[detailed balance with unit sticking on r2SCAN+rVV10//rev-vdW-DF2] Sc(Me-amd)3 adsorbed on Sc/Si-terminated ScSi(010) (axes c < a < b), Me-amd: N,N'-dimethylacetamidinate (remark: the same calculation in rev-vdW-DF2 missed its lab check on binding energies): log10(k_des/s⁻¹) at 200 °C = -21.1, log10(k_des/s⁻¹) at 300 °C = -13.4, log10(k_des/s⁻¹) at 400 °C = -8.0
[DFT (r2SCAN)] amorphous In-Ga mixed oxide with a molar In-to-Ga ratio of 1:1, O atom (bonded to 1 In and 2 Ga; 3.44 Å from the defect) at an O vacancy holding two H (charge +2; as one H on metal and a hydroxyl; the missing O was bonded to 2 In and 1 Ga; nearest metals Ga at 1.8 Å, In at 2.3 Å, In at 2.9 Å, In at 3.7 Å and Ga at 3.7 Å) (remark: not checked against measurements; a learned potential made the glass; without the cell's charged background, about 0.2 eV higher per unit of positive charge; with the core hole its sign may differ): initial-state O 1s core-level binding energy shift relative to the O average in the defect-free film = 0.27 eV, defect-induced initial-state shift in the O 1s binding energy of the same atom = -0.09 eV
[DFT (r2SCAN)] Ni substituting for Sc at the Σ5 (310)[001] symmetric tilt grain boundary in L1_2-Al₃Sc, 1 solute atom per 1.06 nm² (remark: not checked against measurements): change in Griffith work of interfacial separation per solute atom (Rice-Wang, negative if embrittling), solute at the energetically preferred site on either fracture surface = -0.10 eV, change in work of separation per area, solute in the most favourable surface site on either side of the fracture = -0.02 J m⁻², ΔE_seg,surf vs substitutional site in bulk Al₃Sc, most stable site on either fracture surface, negative if bound = -1.33 eV
[RPBE] V_O near the amorphous-Al₂O₃/SnO(001) interface, 2.7 Å into the amorphous Al2O3 from interface 1, total charge 0, reaction: the O vacancy + H2 → 2 H on its cations (remark: one path at one site in one model; not checked against measurements): forward activation energy = 0.56 eV
[DFT (r2SCAN)] CoAl (Pm-3m), in uniaxial strain normal to (100), lateral lattice held (remark: run without spin, though a magnetic state lies lower at the highest stress): true stress at 18% tensile strain = 30.2 GPa, true stress at 21% tensile strain = 32.2 GPa, true stress at 24% tensile strain = 33.6 GPa, true stress at 27% tensile strain = 34.8 GPa
[r2SCAN with a full core hole] amorphous In-Ga-Zn oxide (In:Ga:Zn = 2:1:2), O atom (neighbours Zn at 2.01 Å (which has 4 O), In at 2.10 Å (4 O), In at 2.23 Å (5 O), In at 2.28 Å (6 O)), defect-free, quenched sample 6, 1 eV broadening, energy scale calibrated to ZnO's measured peak (remark: not checked against measurements; a learned potential made the glass): X-ray absorption cross-section σ at O K-edge peak 1 of 3 = 1.08 Mb, O K-edge XAS intensity at the top of peak 2 of 3 (as a cross section) = 0.76 Mb, σ_abs at the 3rd of 3 O K-edge peaks = 0.50 Mb
[DFT (PBEsol)] α-cristobalite SiO₂(101) with a single-silanol density of 4.9 nm⁻², band of the O-H stretch of hydrogen-bonded OH bonded to Ge (the higher in wavenumber of 2 such; one mode per cell) at the reacting site before the step Ge-O-H* + HfCl4 → Ge-O-HfCl3* + HCl (earlier: GeCl4 binds at O-H and loses Cl as HCl, then H2O replaces the grafted group's Cl with OH, releasing HCl (three times)), 1.6 nm² surface cell (remark: such values missed their lab check in r2SCAN+rVV10): harm. freq. = 3275 1/cm
[DFT (r2SCAN)] diffusion of the pair of substitutional Al and a vacancy on Ta sites along the (0001) twin boundary in WC-type TaN (remark: not checked against measurements): migration barrier along [112̄0] = 3.46 eV, migration barrier along [1̄100] = 3.46 eV
[r2SCAN ΔSCF on r2SCAN+rVV10 geometries] bare (1̄11) surface of monoclinic ZrO₂, C atom (bonded to H and 2 C; one of 4 alike) of intact adsorbed MgCp2, at a coverage of 0.75/nm² (remark: not checked against measurements; partly dissociated, with a bond stretched by over 18%): C 1s CLS (zero at C attached to H, 2 C and Mg in gas-phase Mg(Cp)2) = -0.91 eV, ΔE_IS(C 1s) vs. C bonded to H, 2 C and Mg in gaseous MgCp2 = 0.51 eV, screening-induced part of the C 1s core-level shift relative to the C bonded to H, 2 C and Mg in free MgCp2 molecules = -1.42 eV
[r2SCAN + T-matrix and Boltzmann transport] wurtzite ZnO (P6₃mc, no. 186), interstitial aluminum, defects of charge +3 at 1×10²⁰ cm⁻³, 300 K, single-mode relaxation time approximation, no scattering by free electrons or holes (remark: this method missed its lab check on dopants that give free carriers; the defect's scattering is probably a little low; rough, as an atom is too loosely held to be harmonic; its structure depends on the supercell's size): upper cutoff frequency for 50% of the cumulative phonon thermal conductivity = 2.0 THz, phonon mean-free-path threshold below which 50% of heat conduction occurs = 34 nm
[r2SCAN+rVV10//rev-vdW-DF2] Ti(N(CH3)2)2Cl2 adsorbed on Al-terminated γ-TiAl(110) precovered with 5.8 C2H5 per nm², supercell area of 1.37 nm² (remark: the same calculation in rev-vdW-DF2 missed its lab check on clean surfaces; the surface itself rearranges; may include a further rebuilding of the surface; the slab's lower magnetic state isn't used): adsorption energy (negative values indicate binding) = -0.60 eV
[DD-PBE0 on HSE06 geometries] corundum (Al₂O₃), calcium-on-aluminum substitution complexed with a gallium-on-aluminum substitution, spin-1/2 center with charge 0 and roughly C1 symmetry: sum of Al atomic spin populations = -0.01 electrons, sum of Ca atomic spin populations = 0.01 electrons, sum of Ga atomic spin populations = -0.01 electrons, sum of O atomic spin populations = 1.01 electrons
[DD-r2SCAN] beta-Ga2O3 (C2/m), N on O's site next to interstitial H, on the O site with 3 Ga neighbours at a mean 1.87 Å, net spin 0 μB at charge +2 and 1 μB at charge +1, in a metastable form at charge +1 (remark: a lower electronic state was found; one charge is never the lowest (negative U); the pair isn't bound at some charges; from an extrapolated curve; such values missed their lab check): Franck–Condon shift d_FC in charge state +1, from the geometry of charge state +2 = 4.41 eV, Huang–Rhys factor in charge state +1, starting from the geometry of charge state +2 = 120
[rev-vdW-DF2] reaction CH₃OH* + I* → CH₃O* + HI* on the Mo(111) surface: oxygen-hydrogen distance in the activated complex (bond being broken) = 2.21 Å, d_TS(H-I), forming bond = 1.71 Å, transition-state imaginary-mode wavenumber with immobile slab atoms, sign dropped = 113 1/cm, net Bader charge of the adsorbate at the transition state = -0.59 e, E_ZPE(TS) − E_ZPE(IS) = -0.17 eV
[r2SCAN+rVV10] initially adsorbate-free CoSi₂(111) with an outermost Si-Co-Si trilayer, bearing 3.6 adsorbed S atoms per nm², reaction S(g) → S(surface), 1.10 nm² supercell (remark: not checked against measurements; a rebuilt layer, which a real surface needn't reach): mean ΔE_rxn from zero up to this coverage = -4.53 eV
[hybrid DFT (HSE06)] ordered Hf₀.₅Zr₀.₅O₂ (Pc, no. 7), tantalum-on-hafnium substitution, polar orthorhombic phase, Hf and Zr in alternate (001) planes, charge -2, spin 1/2, about C1 symmetry, nucleus: O with 1 Ta at 2.14 Å, 2 Zr at 2.19 to 2.23 Å and 1 Hf at 2.24 Å, 2.14 Å from the atom with the most spin (remark: this charge is never the stable one): isotropic hyperfine parameter a for ¹⁷O = 1.15 MHz, ¹⁷O anisotropic HFCC A_aniso (A∥ = A_iso + 2A_aniso) = -3.06 MHz, e²qQ/h for ¹⁷O = 1.76 MHz, asymmetry of the EFG tensor = 0.09, spin-up minus spin-down electron count in the atom's Voronoi cell = 0.029 electrons, integrated p spin density inside the atomic PAW sphere = 0.005 electrons